Simulation summary

| Crystal | Space group | Method | Remark | Result | experiment |
|---|---|---|---|---|---|
| Ag6Al | C2/m | the RPA on the volume (on r²SCAN's orbitals) | - | RPA atomic volume 16.80 Å³/atom | - |
| rock-salt ZnO | Fm-3m | HSE06 hybrid DFT | - | computed Eg^dir 3.96 eV | ZnO (P63mc): band gap 3.25 eV (direct) |
| Ba3NiSb2O9 | P-3m1 | r2SCAN meta-GGA | - | maximum magnetic moment on an individual atom 1.67 Bohr magnetons; net magnetization 0.00 T; lowest energy among non-FM spin configurations, referenced to FM -21 meV per magnetic atom | - |
| Lu2Co3Si5 | C2/c | r2SCAN meta-GGA | not an altermagnet | maximum spin polarization of the current over all directions 0.00 %; maximal altermagnetic spin-splitting energy 0.00 eV; mean altermagnetic band splitting 0.000 eV | - |
| Cs2Al2O(PO4)2 | P-1 | r2SCAN meta-GGA | - | net spin moment 0.00 Bohr magnetons per atom | - |
| Sc2Fe3Si | P6_3/mmc | r2SCAN meta-GGA | - | density ρ 5.45 g/cm³; energy above the convex hull of competing phases -46 meV per atom; cohesive energy (E_coh) 4.89 eV/atom; D(EF) 0.20 per eV per atom | - |
| Ti3V | Fm-3m | r2SCAN meta-GGA | - | ΔEf -0.01 eV/atom | - |
| ordered Cs0.5Li0.5YS2 | Cmcm | r²SCAN+rVV10 | - | net spin moment 0.00 Bohr magnetons per atom | - |
| SrO3 | Aea2 | r2SCAN meta-GGA | - | density ρ 3.95 g/cm³; energy above the convex hull of competing phases 71 meV per atom; cohesive energy (E_coh) 4.09 eV/atom | - |
| TcAl | P4/mmm | r2SCAN meta-GGA | - | average volume per atom 14.0 Å³/atom | - |
| YSb3Te6 | R3m | r2SCAN meta-GGA | - | net spin moment 0.00 Bohr magnetons per atom | - |
| MgTi3O6 | R-3 | r²SCAN+U | - | computed energy band gap 1.05 eV | - |
| CaB2C2 | I4/mcm | diffusion Monte Carlo on cohesion (with LDA's fixed nodes) | - | DMC cohesive energy 6.23 eV/atom | - |
| Sc2(SeO3)(SeO4)(TeO3) | P2_1/c | r²SCAN+rVV10 | - | ΔEf -1.94 eV/atom | - |
| stannite-type Cu2CdSiTe4 | - | HSE06 hybrid DFT | - | computed Eg^dir 1.33 eV; computed electronic band gap Eg with SOC included 1.07 eV | - |
| Fe2MoAl | Fm-3m | r2SCAN meta-GGA | - | compression modulus 158 GPa | - |